Formula	Functional	Remark	Binding energy of the free neutral atom to the sheet (positive if bound) [eV]
single Au atom adsorbed on a suspended 2H-WSe$_2$ monolayer	r2SCAN+rVV10	not checked against measurements	0.95
single Cu adatom on a freestanding 1T-SnS$_2$ monolayer	rev-vdW-DF2	not checked against measurements	2.96
single Na atom adsorbed on a suspended 2H-MoTe$_2$ monolayer	rev-vdW-DF2	not checked against measurements	0.94
single Se atom adsorbed on a suspended 2H-MoS$_2$ monolayer	r2SCAN+rVV10	not checked against measurements	1.52
an adatom of F on free-standing monolayer SnO	r2SCAN+rVV10	not checked against measurements	3.20
an adatom of H on free-standing monolayer 1T-SnSe2	HSE06	depends on the cell's size; not checked against measurements	1.49
an adatom of Ti on free-standing monolayer 1T-HfS2	r2SCAN+rVV10	not checked against measurements	4.19
single Sb atom adsorbed on a suspended 2H-WS$_2$ monolayer	HSE06	not checked against measurements	0.03
free-standing h-BN monolayer with an Mg adatom	HSE06	lacks dispersion, which matters here; not checked against measurements	0.02
single Sb adatom on a freestanding 1T-ZrSe$_2$ monolayer	rev-vdW-DF2	a carrier spreads over the cell; its spin or shape changed in this method; not checked against measurements	1.40
single Ni atom adsorbed on a suspended 2H-MoSe$_2$ monolayer	r2SCAN+rVV10	not checked against measurements	2.85
F_ad on free-standing puckered single-layer SnS	r2SCAN+rVV10	not checked against measurements	3.26
single Ti adatom on a freestanding 1T-PtS$_2$ monolayer	HSE06	the same atoms are lower as another defect; not checked against measurements	4.21
Bi adatom on free-standing monolayer InSe	r2SCAN+rVV10	not checked against measurements	0.28
N_int inside the layer in free-standing WSi$_2$N$_4$ monolayer	HSE06	the same atoms are lower as another defect; not checked against measurements	-1.48
Sb adatom on free-standing penta-PdSe$_2$ monolayer	rev-vdW-DF2	not checked against measurements	2.08